DFT results

DFT (PBEsol) predicts that the Σ15 (5-12)[11-2] symmetric tilt grain boundary in diamond-cubic C (remark: from thin grains and few k-points, so it can be tenths of an eV off; a lower structure may exist) has a highest occupied level relative to the bulk valence band maximum of -0.25 eV and a lowest empty level relative to the bulk conduction band minimum of -0.16 eV.

DFT (r2SCAN) predicts that the Σ17 (223)[1-10] symmetric tilt grain boundary in diamond-cubic Si (remark: from thin grains and few k-points, so it can be tenths of an eV off; a lower structure may exist; may depend on the cell's size) has a highest occupied level relative to the bulk valence band maximum of -0.13 eV and a lowest empty level relative to the bulk conduction band minimum of 0.06 eV.

DFT (PBEsol) gives the (103) twin boundary in monoclinic HfO2 (remark: from thin grains and few k-points, so it can be tenths of an eV off; the two grains' band edges are offset, which narrows the gap; a lower structure may exist; may depend on the cell's size) a highest occupied level relative to the bulk valence band maximum of 0.10 eV and a lowest empty level relative to the bulk conduction band minimum of 0.32 eV.